Calculated properties

BiSbI6, atomically thin sheet, +2% uniaxial strain along a shortest lattice vector; HSE06; CBM depth below vacuum 3.99 eV
MoSeTe, atomically thin sheet; HSE06@PBE; CBM depth below vacuum 3.50 eV
GaInSSe, atomically thin sheet, +1.5% biaxial strain in its plane; r²SCAN+D4 (remark: doubtful); CBM depth below vacuum 4.49 eV
InS (indium monosulfide), atomically thin sheet, +4.5% uniaxial strain along a shortest lattice vector; HSE06@PBE; CBM depth below vacuum 4.37 eV
CdCl2 (cadmium chloride), atomically thin sheet; HSE06; CBM depth below vacuum 3.59 eV
AlN (aluminum nitride), atomically thin sheet; HSE06; CBM depth below vacuum 2.08 eV
WSSe, atomically thin sheet, +2% biaxial strain in its plane; PBE+SOC (remark: doubtful); CBM depth below vacuum 3.73 eV
PbSe (lead selenide), atomically thin sheet; PBEsol; CBM depth below vacuum 3.29 eV
Sn2HfS5Se, atomically thin sheet, -1.2% biaxial strain in its plane; PBEsol; CBM depth below vacuum 5.49 eV
Sn3PbO4, atomically thin sheet; HSE06@PBE (remark: doubtful); CBM depth below vacuum 1.95 eV
SnSe2 (tin diselenide), atomically thin sheet, +2% biaxial strain in its plane; HSE06@PBE; CBM depth below vacuum 5.21 eV
Ge2NCl, sheet, +2% biaxial strain in its plane; HSE06@PBE; CBM depth below vacuum 3.73 eV
W2Se3S, sheet; PBE (remark: doubtful); CBM depth below vacuum 3.78 eV
W3SnSe6Te2, atomically thin sheet; LDA (remark: doubtful); CBM depth below vacuum 4.57 eV
AlCl3 (aluminum chloride), atomically thin sheet, -2% biaxial strain in its plane; PBEsol; CBM depth below vacuum 2.21 eV
Sb2Te3 (antimony telluride), atomically thin sheet; PBE+D4; CBM depth below vacuum 4.13 eV
W3S4Se2, atomically thin sheet, +1.2% biaxial strain in its plane; HSE06@PBE (remark: doubtful); CBM depth below vacuum 3.39 eV
MoWS4, atomically thin sheet; PBEsol; CBM depth below vacuum 4.00 eV
InGaS2, sheet, on the lattice of InGaSe2; PBEsol+D3(BJ) (remark: doubtful); CBM depth below vacuum 4.59 eV
BiSbTe3, atomically thin sheet, +1.5% uniaxial strain in its plane, at right angles to a shortest lattice vector, other dimensions held; TPSS; CBM depth below vacuum 4.40 eV
GaSe (gallium selenide), atomically thin sheet, +1.6% biaxial strain in its plane; LAK; CBM depth below vacuum 4.03 eV
Mo2SSe3, atomically thin sheet, +3% uniaxial strain along a shortest lattice vector; PBE (remark: doubtful); CBM depth below vacuum 3.99 eV
PtS2 (platinum disulfide), atomically thin sheet, +4% biaxial strain in its plane; PBEsol; CBM depth below vacuum 4.79 eV
Zr2S3Se, atomically thin sheet; LDA; CBM depth below vacuum 5.57 eV
GeSSe, sheet, +2% biaxial strain in its plane; HSE06 (remark: doubtful); CBM depth below vacuum 5.87 eV
HfS2 (hafnium disulfide), atomically thin sheet, +3% biaxial strain in its plane; PBEsol; CBM depth below vacuum 5.01 eV
ZnMgAsCl, atomically thin sheet, +1% biaxial strain in its plane; PBEsol+D3(BJ) (remark: doubtful); CBM depth below vacuum 4.33 eV
Bi2SnTe4, atomically thin sheet; r2SCAN; CBM depth below vacuum 4.28 eV
WS2, sheet, +1.5% uniaxial strain along a shortest lattice vector; PBE; CBM depth below vacuum 3.97 eV
Cu2WS4, sheet, +1% biaxial strain in its plane; HSE06; CBM depth below vacuum 4.15 eV
Si3C5, atomically thin sheet, +1.6% biaxial strain in its plane; PBEsol (remark: doubtful); CBM depth below vacuum 4.21 eV
BiSnSbTe4, atomically thin sheet; LDA; CBM depth below vacuum 4.68 eV